{"compound": "LiNi2Si", "system": "slab model of the (110) surface, about 10 Å thick, with Cu for the outermost Li", "method": "hybrid DFT (HSE06)", "work function [eV]": 5.01}
{"compound": "(110) La2NiGa6 surface", "space_group": "Fm-3m, no. 225", "system": "6.2 Å film", "method": "DFT (PBEsol)", "work function [eV]": 3.92}
{"compound": "TaSn2PtSe8", "space_group": "Pm", "system": "sheet, 2 layers", "method": "r2SCAN+D3(BJ)", "work function [eV]": 5.32}
{"compound": "(11-20) MgYPt2Si2 surface", "space_group": "P-3m1, no. 164", "system": "8.4 Å film", "method": "hybrid DFT (HSE06)", "work function [eV]": 4.35}
{"compound": "(010) La3Al4Ge2 surface", "space_group": "C2/m, no. 12", "system": "4.3 Å film", "method": "DFT (r2SCAN)", "work function [eV]": 3.05}
{"compound": "Au2Ag6Sb", "system": "slab model of the (010) surface, about 13 Å thick (on the ordered crystal's own axes)", "method": "mBEEF", "work function [eV]": 4.13}
{"compound": "(100) TaRh2Zn surface", "space_group": "I4/mmm, no. 139", "system": "8.1 Å film", "method": "HISS+SOC", "work function [eV]": 4.48}
{"compound": "Ti2Si", "space_group": "P63/mmc", "system": "(11-20) surface, 8.8 Å film", "method": "DFT (PBEsol)", "remark": "doubtful", "work function [eV]": 4.34}
{"compound": "(001) ordered ScTa0.5Nb0.5Ge surface", "space_group": "P-4m2, no. 115", "system": "7.4 Å film", "method": "r2SCAN+SOC", "work function [eV]": 2.46}
{"compound": "(100) YRh3P surface", "space_group": "I4mm, no. 107", "system": "5.9 Å film", "method": "SG4", "work function [eV]": 4.14}
{"compound": "(100) Pd3Cu7 surface", "space_group": "C2/m, no. 12", "system": "12.9 Å film", "method": "HISS", "work function [eV]": 4.36}
{"compound": "Ta3Nb8", "space_group": "C2/m", "system": "(001) surface, 18.6 Å film", "method": "HSE12", "work function [eV]": 3.74}